PBEsol predicts that calcite-type indium borate (temperature: 300) has a share of the heat-carrying phonons' scattering that is by four-phonon collisions at 300 K by the Boltzmann equation in PBEsol of 5 % and a free path beyond which half of the heat is carried at 300 K by the Boltzmann equation in PBEsol of 48.0 nm.
PBEsol gives rhombohedral lanthanum aluminate [R-3c] (temperature: 300) a share of the heat-carrying phonons' scattering that is by four-phonon collisions at 300 K by the Boltzmann equation in PBEsol of 13 % and a free path beyond which half of the heat is carried at 300 K by the Boltzmann equation in PBEsol of 3.3 nm.
PBEsol predicts that tetragonal Th<sub>2</sub>O<sub>3</sub>Se [P4/nmm] (temperature: 300) has a share of the heat-carrying phonons' scattering that is by four-phonon collisions at 300 K by the Boltzmann equation in PBEsol of 4 % and a free path beyond which half of the heat is carried at 300 K by the Boltzmann equation in PBEsol of 34.6 nm.
PBEsol predicts that alpha-gallium oxide [R-3c] (temperature: 300) has a share of the heat-carrying phonons' scattering that is by four-phonon collisions at 300 K by the Boltzmann equation in PBEsol of 5 % and a free path beyond which half of the heat is carried at 300 K by the Boltzmann equation in PBEsol of 62.6 nm.
PBEsol gives NbRuAs [F-43m] (temperature: 300) a share of the heat-carrying phonons' scattering that is by four-phonon collisions at 300 K by the Boltzmann equation in PBEsol of 5 % and a free path beyond which half of the heat is carried at 300 K by the Boltzmann equation in PBEsol of 58.7 nm.